{"formula": "clean (110) facet of Mo", "case": "reaction Ta(NMe2)5 → TaC8H24N4* + C2H6N* (Ta(NMe2)5 = pentakis(dimethylamido)tantalum), 1.12 nm² cell", "xc": "RPBE//r²SCAN+rVV10", "remark": "not checked against measurements", "ΔE, separated reactants → adsorbed products, annealed surface [eV]": 0.54}
{"formula": "elementary step cyclo[CH₂CH₂CH₂CH₂CHCH]* → cyclo[CH₂CH₂CH₂CHCHCH]* + H* on the Ru(0001) surface", "xc": "r²SCAN+rVV10//rev-vdW-DF2", "remark": "not checked against measurements", "ΔE of reaction with adsorbates at infinite separation [eV]": -0.72}
{"formula": "reaction of adsorbed Al(CH₃)₃F with adsorbed RhF₅ to form adsorbed Al(CH₃)₂F and Rh(CH₃)F₅ on Rh(111)", "xc": "optB88-vdW//rev-vdW-DF2", "remark": "this method puts whole depositions too far uphill; a bond is so stretched that an adsorbate may be little more than its pieces; a pose with a barely broken bond is lower", "ΔE of reaction with adsorbates at infinite separation [eV]": -0.79}
{"formula": "a-SiO₂ in the dried state (surface concentration of free OH: 1.4/nm²) with Si sites that are strained and exposed", "case": "reaction PH2(tBu) → C4H10P* + H* (by P-H scission, with the H going to the surface's O, opening one of the surface's Si-O bonds; PH2(tBu) = (tert-butyl)phosphine), 1.45 nm² cell", "xc": "rev-vdW-DF2//r²SCAN+rVV10", "remark": "not checked against measurements; one patch of a glass that a learned potential made; the slab has a lower form", "reaction energy with the products still adsorbed, referenced to the separated reactants [eV]": -1.27}